compound	space group	theory	cell volume per atom [A^3/atom]
K$_2$Cu intermetallic	P6/mmm	AM05	33.5